Calculated properties

1. orthorhombic Sc3SbTe2 [Immm, orthorhombic]: r2SCAN+rVV10 K_0 69 GPa
2. tetragonal Ta2Sb [P4/nmm, tetragonal]: r2SCAN+D4 K_0 65 GPa
3. monoclinic Sn2Pd3Ge [P21/c, monoclinic]: DFT (r2SCAN) K_0 115 GPa
4. monoclinic Sn3CeO8 [P2/c, monoclinic]: DFT (r2SCAN) K_0 169 GPa
5. trigonal Al2PrSi2 [P-3m1, trigonal]: DFT (r2SCAN) K_0 80 GPa
6. Sc6B8NF [P3m1]: DFT (r2SCAN) K_0 173 GPa
7. rhombohedral AlCo3Ta2 [R-3m, rhombohedral]: DFT (r2SCAN) K_0 197 GPa
8. monoclinic Ni5Ge4Si [P21/c, monoclinic]: DFT (r2SCAN) K_0 155 GPa
9. orthorhombic Zn3Rb2S4 [Ibam, orthorhombic]: r2SCAN+rVV10 K_0 36 GPa
10. HgBe4Te5 [I-4m2]: DFT (r2SCAN) K_0 55 GPa
11. triclinic Mo4Ni3O15 [P-1, triclinic]: r2SCAN+U+rVV10 K_0 116 GPa
12. HfTiW2C4 [P63mc]: DFT (r2SCAN) K_0 322 GPa
13. Li4Ca3Si2N6 [C2/c]: r2SCAN+rVV10 K_0 104 GPa
14. orthorhombic TiSi2AsPS2 [Pnma, orthorhombic]: DFT (r2SCAN) K_0 30 GPa
15. trigonal Pt8Na [P-3m1, trigonal]: DFT-PBEsol K_0 241 GPa
16. monoclinic Ru2AsP [P21/m, monoclinic]: r2SCAN+rVV10 K_0 206 GPa